La2Ce2Au3Ga (space group Pmm2), 1 + 1 superlattice
functional: mBEEF
remark: doubtful: it includes the strain energy of another functional's geometry
ΔE$_f$: -0.82 eV per atom

ordered NiZr$_{0.5}$Ti$_{0.5}$ (space group Pm), 1 + 1 superlattice
functional: optB88-vdW
remark: doubtful: it includes the strain energy of another functional's geometry
ΔE$_f$: -0.44 eV per atom

Zn-Pd compound ZnPd$_3$ (space group P6$_3$/mmc)
functional: optPBE-vdW
remark: doubtful: it includes the strain energy of another functional's geometry
ΔE$_f$: -0.27 eV per atom

lead hafnium oxide (PbHfO$_3$) (space group Amm2)
functional: MACE-MPA-0+D3(BJ) (machine-learned potential)
ΔE$_f$: -2.79 eV per atom

cobalt gallium germanide (Co$_2$GaGe) (space group Fm$\bar{3}$m)
functional: r²SCAN
remark: doubtful: it includes the strain energy of another functional's geometry
ΔE$_f$: -0.10 eV per atom

CaLaCu$_2$Si$_2$Ge$_2$ (space group Amm2), 1 + 1 superlattice
functional: WC
remark: doubtful: it includes the strain energy of another functional's geometry
ΔE$_f$: -0.52 eV per atom

Cd2HgSe2Te (space group Imm2)
functional: LDA
remark: doubtful: it includes the strain energy of another functional's geometry
ΔE$_f$: -0.36 eV per atom

Ti-Cu-Au compound TiCuAu (space group P6/mmm), 2 + 2 superlattice
functional: LAK
remark: doubtful: it includes the strain energy of another functional's geometry
ΔE$_f$: -0.05 eV per atom

rubidium copper gold carbide (Rb$_2$CuAuC$_4$) (space group P4/mmm), 2 + 2 superlattice
functional: PBEsol+D3
ΔE$_f$: 0.46 eV per atom

lanthanum copper gold germanide (LaCuAuGe$_2$) (space group I$\bar{4}$m2)
functional: PET-MAD-S 1.6 (machine-learned potential)
ΔE$_f$: -0.61 eV per atom

yttrium gallium germanide (YGaGe) (space group P2/m), 1 + 1 superlattice
functional: PET-OMAD-S (machine-learned potential)
ΔE$_f$: -0.65 eV per atom

cadmium titanium carbide (CdTi$_2$C) (space group R$\bar{3}$m)
functional: GGA-PBEsol
ΔE$_f$: -0.62 eV per atom

MoWBC2 (space group Imm2), 1 + 1 superlattice
functional: GGA-PBEsol
ΔE$_f$: 0.25 eV per atom

ordered Mo$_{0.5}$W$_{0.5}$N$_2$ (space group P$\bar{6}$m2), 1 + 1 superlattice
functional: RPA@r2SCAN
ΔE$_f$: -0.20 eV per atom

strontium carbide (SrC$_2$) (space group C2/m)
functional: r²SCAN
ΔE$_f$: -0.22 eV per atom
measured: SrC2 (I4/mmm): formation enthalpy -18 kcal/mol (298 K)

cesium nickel rhodium sulfide (Cs$_2$NiRhS$_4$) (space group P2/m), 1 + 1 superlattice
functional: GGA-PBEsol
ΔE$_f$: -0.66 eV per atom

K$_2$Ga$_2$O$_2$TeS (space group Pmm2), 3 + 3 superlattice
functional: r²SCAN
ΔE$_f$: -1.23 eV per atom

ZrTiMn$_2$Co$_2$Ga$_2$ (space group P$\bar{4}$m2), 1 + 1 superlattice
functional: r²SCAN
remark: doubtful: it includes the strain energy of another functional's geometry
ΔE$_f$: -0.24 eV per atom

CuAl2Ru2 (space group P4/m), 1 + 1 superlattice
functional: r²SCAN
ΔE$_f$: -0.47 eV per atom

Pt-Ni compound PtNi$_4$ (space group I4/m)
functional: PET-OMat-S (machine-learned potential)
ΔE$_f$: -0.06 eV per atom

Ti-Nb-Al compound TiNbAl$_2$ (space group P4/mmm), 2 + 2 superlattice
functional: GGA-PBEsol
ΔE$_f$: -0.36 eV per atom

Rh-Ag compound Rh$_2$Ag (space group P$\bar{3}$m1)
functional: r²SCAN
ΔE$_f$: 0.16 eV per atom

Ni-In-Sn compound Ni$_4$In$_3$Sn$_3$ (space group P2/m), 1 + 1 superlattice
functional: PET-OMat-S (machine-learned potential)
ΔE$_f$: -0.13 eV per atom

Sb2As5P5 (space group Pc), 2 + 2 superlattice
functional: PET-OMAD-S (machine-learned potential)
ΔE$_f$: 0.06 eV per atom